Ge(111):H (1 H per top Ge), etch step (*Ge)SiHF2 + HF(g) + H2O(g) → *GeH + H2O(g) + SiHF3(g) (HF breaking the last Si-Ge back bond, with H2O as the proton's relay), in-plane cell area of 1.25 nm²
functional: transition-state theory on rev-vdW-DF2//r²SCAN+rVV10
remark: r2SCAN+rVV10 missed its lab check on barriers; a lower path may exist; other bonds change too
base-10 logarithm of the first-order rate constant in s⁻¹ for reaction of the adsorbed reactant at 25 °C: -2.3
base-10 logarithm of the first-order rate constant in s⁻¹ for reaction of the adsorbed reactant at 250 °C: 3.4
base-10 logarithm of the first-order rate constant in s⁻¹ for reaction of the adsorbed reactant at 600 °C: 6.4

interstitial carbon close to the interface of nitridated SiO2 on the polar faces of 4H-SiC, 5.9 Å into the 4H-SiC from interface 1, the Si face, (0001), of 4H-SiC against nitrided SiO2, bonded to 1 C + 2 Si at charge +2, bonded to 1 C + 3 Si at charge -2
functional: HSE06
remark: one site in one model; this method missed its lab check
effective correlation energy U_eff at charge state +1: 0.70 eV

copper (Cu) (space group Fm-3m), solute element Co at the (111)-oriented free surface, Co_ad bound to the close-packed B-step with a triangular microfacet, one adatom per 7.6 Å step length, non-reconstructed (332) vicinal slab, 11.7 Å terraces
functional: GGA-PBEsol
remark: converged only to about 0.04 eV
WF shift vs. the pristine surface: -0.05 eV

HZO (HfZrO4) (space group P21), Pt dopant on a Zr site, chemically ordered alloy
functional: r²SCAN with HSE06 band edges
remark: a further charge may be stable
lowest thermodynamically stable charge state: -4 e

(101)-oriented alpha-cristobalite SiO2 with 4.9 Q3 Si-OH surface sites per nm², band of the symmetric C-H stretch of CH3 bonded to N (one mode per cell) at the reacting site before the step O-Hf(NEtMe)(OH)2* + H2O → O-Hf(OH)3* + HNEtMe (earlier: Hf(NEtMe)4 binds at O-H and loses NEtMe as HNEtMe, then H2O replaces the grafted group's NEtMe with OH, releasing HNEtMe (twice)), simulation cell of 1.6 nm²
functional: rev-vdW-DF2
mean length of the bonds involved in the stretch: 1.108 Å

C2H5 adsorbed on Ru(0001) precovered with 1.9 (Cp) per nm², 1.59 nm² cell
functional: optB88-vdW//rev-vdW-DF2
remark: the same calculation in rev-vdW-DF2 missed its lab check on clean surfaces; the clean surface's cell may differ in width
E_ads − E_ads(clean surface), positive if weaker: 0.22 eV

1L-GeS in the SnS-type phase, at +4% biaxial strain, in a form that is relaxed from a start with the two planes slid opposite ways, and the metals close together between the chalcogens, on the polar form's lattice
functional: r²SCAN
remark: not checked against measurements
total energy minus that of the polar form: 28.89 meV per 4-atom cell

amorphous indium gallium zinc oxide with an atomic ratio of In:Ga:Zn = 3:1:1, O atom (bonded to 1 In and 3 Zn at 1.93 to 2.15 Å), quenched structure 6, no defects
functional: r²SCAN with semicore states
remark: such values missed their lab check; a learned potential made the glass
C_Q(¹⁷O): -1.51 MHz